Calculated properties

RhCo₃Ni₄Al₈ [P4/mmm], Cd on the Al site (Cd_Al) (site 1 of 4), with 6.25% cadmium by PBEsol -> density of states within about 0.4 eV of the Fermi level 0.500 states/eV per atom
Zr₂Ti₂C₃N [R3m] by r²SCAN -> density of states within about 0.4 eV of the Fermi level 0.193 states/eV per atom
ordered Mg₀.₆₂₅Hg₀.₃₇₅ [P6₃/mcm], neutral Mg vacancy (V_Mg) (8-fold site), 32-atom cell, Hg-rich growth conditions by PBE (remark: doubtful) -> formation energy 0.52 eV
TaVN₂ [P6̄] by PET-MAD-S 1.6 (machine-learned potential) -> elastic constant C44 189.3 GPa, Poisson's ratio (Hill average) 0.241
MgTaNbO6 [P-421m], W substituting for Nb, 1 in 4 by PBEsol (remark: doubtful: differences from other cells or methods may come from unequal k-meshes, smearings or other settings) -> largest spin moment on one atom 0.185 μB
HfTaSe₄ [P3̄m1], As on the Se site (As_Se) (next to 3 Hf), substituted fraction x = 1/16 by rev-vdW-DF2 -> substitution energy 1.69 eV
indium monosulfide [P6₃/mmc], 2D slab, 3 monolayers by CHGNet 0.3.0+D3(BJ) (machine-learned potential) -> cleavage energy 0.35 J/m²
selenium [Pbam], (110)-oriented surface, 14.5 Å thin film by r2SCAN+D4 (remark: doubtful) -> density of states within about 0.2 eV of the Fermi level 0.427 states/eV per atom
Ba2BiTaO6 [C2/m], (010) surface, 12.2 Å film by r²SCAN -> ionization energy 5.28 eV
Si5Ge3 [P-43m] by GFN1-xTB (tight binding) -> volume 22.8 Å³ per atom
Al₈P₄SbAs₃ [R3m] by SevenNet-l3i5 (machine-learned potential) -> bulk modulus 67 GPa
chalcopyrite zinc germanium phosphide, neutral P-on-Ge antisite defect (P_Ge), 32-atom supercell by r²SCAN -> mean outward shift of the defect site's first shell of neighbours -0.041 Å, largest shift of a host atom 0.060 Å